DFT results

r²SCAN predicts that orthorhombic aluminum monoxycarbide (Al2CO) (Pna2_1, No. 33) has a largest shear thickness coupling k2 of 5.5 %, a largest clamped film e31f of 0.86 C/m² and a largest harvesting figure of 6.7 GPa.
r²SCAN gives Zn2GeS4 (I-42m) a largest shear thickness coupling k2 of 0.6 %, a largest clamped film e31f of 0.18 C/m² and a largest harvesting figure of 0.42 GPa.
r2SCAN+U and HSE06 predicts that FeVSbO6 (P42nm) has a largest shear thickness coupling k2 of 0.0 %, a largest clamped film e31f of 0.08 C/m² and a largest harvesting figure of 0.02 GPa.
r2SCAN+rVV10 and r2SCAN predicts that hexagonal BaSb (P-6m2, No. 187) has a largest shear thickness coupling k2 of 0.7 %, a largest clamped film e31f of 0.13 C/m² and a largest harvesting figure of 0.2 GPa.
r2SCAN+rVV10 and r2SCAN predicts that orthorhombic TiPb15O17 (Pmm2, No. 25) has a largest shear thickness coupling k2 of 1.3 %, a largest clamped film e31f of 0.10 C/m² and a largest harvesting figure of 0.1 GPa.
r²SCAN predicts that wurtzite-stannite copper zinc silicon selenide has a largest shear thickness coupling k2 of 0.1 %, a largest clamped film e31f of 0.08 C/m² and a largest harvesting figure of 0.1 GPa.
r²SCAN gives chalcopyrite CdSiAs2 (I-42d) a largest shear thickness coupling k2 of 0.3 %, a largest clamped film e31f of 0.15 C/m² and a largest harvesting figure of 0.2 GPa.
r2SCAN+rVV10 and r2SCAN predicts that tetragonal AlIn4CuSe8 (P-42m, No. 111) has a largest shear thickness coupling k2 of 2.6 %, a largest clamped film e31f of 0.27 C/m² and a largest harvesting figure of 0.71 GPa.
r²SCAN gives RhPS (Pca21) a largest shear thickness coupling k2 of 0.2 %, a largest clamped film e31f of 0.25 C/m² and a largest harvesting figure of 0.37 GPa.
r2SCAN+U and HSE06 predicts that FeV3(PO4)6 (R3) has a largest shear thickness coupling k2 of 1.0 %, a largest clamped film e31f of 0.48 C/m² and a largest harvesting figure of 1.2 GPa.
r²SCAN gives orthorhombic LiB6C (Amm2, No. 38) a largest shear thickness coupling k2 of 0.9 %, a largest clamped film e31f of 0.34 C/m² and a largest harvesting figure of 1.9 GPa.
r²SCAN predicts that monoclinic In2Na2SiS6 (Cc, No. 9) has a largest shear thickness coupling k2 of 5.8 %, a largest clamped film e31f of 0.31 C/m² and a largest harvesting figure of 1.3 GPa.
r²SCAN gives alpha-boron oxide a largest shear thickness coupling k2 of 1.5 %, a largest clamped film e31f of 0.27 C/m² and a largest harvesting figure of 1.7 GPa.
r2SCAN+rVV10 and r2SCAN predicts that ZrSeS (P3m1) has a largest shear thickness coupling k2 of 0.4 %, a largest clamped film e31f of 0.31 C/m² and a largest harvesting figure of 0.26 GPa.
r2SCAN+U and HSE06 predicts that BaMnTeO6 (P312) has a largest shear thickness coupling k2 of 2.0 %, a largest clamped film e31f of 0.49 C/m² and a largest harvesting figure of 2.3 GPa.
r2SCAN+rVV10 and r2SCAN gives monoclinic indium sulfide (In2S3) (Cc, No. 9) a largest shear thickness coupling k2 of 5.3 %, a largest clamped film e31f of 0.35 C/m² and a largest harvesting figure of 1.2 GPa.
r2SCAN+U and HSE06 predicts that huntite-type samarium ferroborate has a largest shear thickness coupling k2 of 12.6 %, a largest clamped film e31f of 1.69 C/m² and a largest harvesting figure of 23.6 GPa.
r2SCAN+U and HSE06 gives orthorhombic Mn2Zn4K2Si4O15 (Imm2, No. 44) a largest shear thickness coupling k2 of 0.2 %, a largest clamped film e31f of 0.16 C/m² and a largest harvesting figure of 0.43 GPa.
r²SCAN gives tetragonal MgAs2 (I4_122, No. 98) a largest shear thickness coupling k2 of 0.0 %, a largest clamped film e31f of 0.06 C/m² and a largest harvesting figure of 0.03 GPa.
r²SCAN gives rhombohedral In2Zn3O6 (R3m, No. 160) a largest shear thickness coupling k2 of 0.7 %, a largest clamped film e31f of 0.25 C/m² and a largest harvesting figure of 0.56 GPa.
r2SCAN+rVV10 and r2SCAN gives monoclinic arsenic trioxide (As2O3) (P2_1, No. 4) a largest shear thickness coupling k2 of 2.5 %, a largest clamped film e31f of 0.20 C/m² and a largest harvesting figure of 0.62 GPa.
r2SCAN+rVV10 and r2SCAN gives monoclinic Ta3SBr7 (Cm, No. 8) a largest shear thickness coupling k2 of 1.9 %, a largest clamped film e31f of 0.16 C/m² and a largest harvesting figure of 0.38 GPa.
r2SCAN+rVV10 and r2SCAN gives BaSrMgSb2 (Cmc21) a largest shear thickness coupling k2 of 15.2 %, a largest clamped film e31f of 0.96 C/m² and a largest harvesting figure of 5.9 GPa.
r²SCAN predicts that MgGaAlS4 (I-4) has a largest shear thickness coupling k2 of 2.4 %, a largest clamped film e31f of 0.28 C/m² and a largest harvesting figure of 1.2 GPa.